Computed values

Task: estimate the r2SCAN+U result for tetragonal Fr2UF8 (#139).
Answer: occupation n_6d per U atom 1.3, centroid of the occupied U 6d PDOS (E_VBM = 0) -2.88 eV, occupation n_5f per U atom 2.2, centroid of the occupied U 5f PDOS (E_VBM = 0) -1.61 eV, occupation n_2p per F atom 5.4 and centroid of the occupied F 2p PDOS (E_VBM = 0) -1.37 eV

Task: estimate the DFT-r2SCAN result for tetragonal Ag6AuGa (#123).
Answer: K_0 107 GPa

Q: What does DFT-r2SCAN give for tetragonal Co5Pt4 (#139)?
A: The occupation n_3d per Co atom is 7.7, the centre of gravity of the occupied Co 3d states with respect to the Fermi energy is -2.81 eV, the occupation n_5d per Pt atom is 9.0 and the centre of gravity of the occupied Pt 5d states with respect to the Fermi energy is -3.74 eV.

Q: What does DFT-r2SCAN give for orthorhombic V12MoSn3 (#47)?
A: The density of states at the Fermi energy is 1.04 per eV per atom.

Task: estimate the DFT-r2SCAN result for hexagonal Nb4GeC2As (#187).
Answer: EFG tensor eigenvalue V_zz for Ge -11.9 ×10²¹ V/m², asymmetry parameter η of the Ge EFG tensor 0.00, size of the Ge NMR quadrupolar coupling C_Q 56.6 MHz, highest nuclear quadrupole resonance frequency of germanium 9.44 MHz, EFG tensor eigenvalue V_zz for C 0.15 ×10²¹ V/m² and asymmetry parameter η of the C EFG tensor 0.00

Q: What does DFT-r2SCAN give for Mg4In5 (I4/mmm)?
A: The CIELAB lightness L* is 96, the CIE a* is 0.00, the yellowness (b*) is 0.00 and the colour coordinate C* (CIELAB) is 0.00.

Q: What does r2SCAN+rVV10 shifted to the HSE06 gap give for C7H6N4S (P-1)?
A: The long-wavelength refractive index is 1.91, the clamped-ion dielectric permittivity ε(∞) is 3.65, the real refractive index (589 nm) is 2.03, the Δn (long-wavelength limit) is 0.636, the birefringence value (Δn) at λ = 589 nm is 0.822 and the Abbe value is 6.7.

Task: estimate the DFT-HSE06 result for tetragonal Pt4GaSb (#123).
Answer: bandgap calculated with spin–orbit coupling (SOC) 0.00 eV

Task: estimate the r2SCAN+rVV10 result for monoclinic C7H15NaO7Te (#4).
Answer: formation energy per atom -0.64 eV per atom

Task: estimate the DFT-HSE06 result for monoclinic Na2CrSiO4(CO3) (#11).
Answer: calculated E_gap 2.40 eV

Task: estimate the r2SCAN+rVV10 result for monoclinic C2H5NaO6P2Zn (#14).
Answer: size of the Zn NMR quadrupolar coupling C_Q 7.31 MHz and highest nuclear quadrupole resonance frequency of zinc 2.06 MHz

Task: estimate the r2SCAN+rVV10 result for tetragonal Ba4SbPO (#107).
Answer: average partial charge on barium by Bader partitioning 1.33 e, average partial charge on antimony by Bader partitioning -1.92 e, average partial charge on phosphorus by Bader partitioning -1.94 e and average partial charge on oxygen by Bader partitioning -1.46 e

Q: What does DFT-r2SCAN give for trigonal ZrTaAlC (#164)?
A: The average Bader volume per Zr atom is 14.0 Å3, the average Bader volume per Ta atom is 15.9 Å3, the average Bader volume per Al atom is 20.5 Å3 and the average Bader volume per C atom is 12.4 Å3.

Q: What does DFT-r2SCAN give for Hg2ZnO3 (Cmc21)?
A: The absorptive part of the interband relative permittivity at 0.5 eV is 6.1, the absorptive part of the interband relative permittivity at 0.75 eV is 4.8, the absorptive part of the interband relative permittivity at 1 eV is 4.2, the absorptive part of the interband relative permittivity at 1.25 eV is 4.0, the absorptive part of the interband relative permittivity at 1.5 eV is 3.5 and the absorptive part of the interband relative permittivity at 2 eV is 3.1.

Q: What does DFT-r2SCAN give for monoclinic Fe2Pd8Pt (#12)?
A: The EFG tensor eigenvalue V_zz for Fe is -1.55 ×10²¹ V/m² and the asymmetry parameter η of the Fe EFG tensor is 0.61.

Task: estimate the r2SCAN shifted to the HSE06 gap result for orthorhombic In2CrNpO8 (#65).
Answer: long-wavelength refractive index 2.25, clamped-ion dielectric permittivity ε(∞) 5.05, real refractive index (589 nm) 2.35, Δn (long-wavelength limit) 0.332, birefringence value (Δn) at λ = 589 nm 0.411 and photon energy at which the direct absorption coefficient reaches 1 μm⁻¹ 2.98 eV

Q: What does r2SCAN+rVV10 give for triclinic C10H12O3N2 (#1)?
A: The m_e* (21° from [100]) is 1.7 m₀, the conduction-band effective mass at 10° from [1−10] is 2.6 m₀ and the m_e* (⊥ ab) is 35 m₀.

Task: estimate the DFT-HSE06 result for Cs2KCoF6 (Immm).
Answer: calculated E_gap 4.13 eV

Task: estimate the DFT-r2SCAN result for hexagonal La(OH)3.
Answer: rigidity modulus 20.0 GPa, modulus of elasticity in tension 54.3 GPa, Poisson ratio 0.36, theoretical density 4.42 g/cm³, bulk modulus B 61.5 GPa and universal anisotropy index (5G_V/G_R + K_V/K_R − 6) 1.4
Experimentally, it has a density of 4.45 g/cm³ (hexagonal).

Task: estimate the DFT-r2SCAN result for orthorhombic Cr2Rh3Ir3 (#47).
Answer: DOS at the Fermi level (SOC included) 0.88 per eV per atom and binding energy per atom relative to free atoms (SOC included) 5.44 eV per atom

Q: What does r2SCAN+rVV10 give for orthorhombic GeS (#44)?
A: The average partial charge on germanium by Bader partitioning is 0.86 e and the average partial charge on sulfur by Bader partitioning is -0.86 e.

Task: estimate the DFT-r2SCAN result for TaNbWMn (P4mm).
Answer: DOS at the Fermi level (SOC included) 0.56 per eV per atom and binding energy per atom relative to free atoms (SOC included) 6.18 eV per atom

Task: estimate the r2SCAN+rVV10 shifted to the HSE06 gap result for triclinic C14H20O2S (#1).
Answer: long-wavelength refractive index 1.69, clamped-ion dielectric permittivity ε(∞) 2.84, real refractive index (589 nm) 1.72, Δn (long-wavelength limit) 0.180, birefringence value (Δn) at λ = 589 nm 0.204 and Abbe value 32

Task: estimate the DFT-r2SCAN result for tetragonal SrNbNiAs2 (#119).
Answer: unscreened Drude plasma energy 2.36 eV, minimum Drude plasma frequency over polarization directions 1.82 eV, lowest bulk plasmon energy 15.86 eV, solar absorptance of an opaque sample 60 %, VLT (10 nm film) 29 % and spectral width of the hyperbolic regime 0.00 eV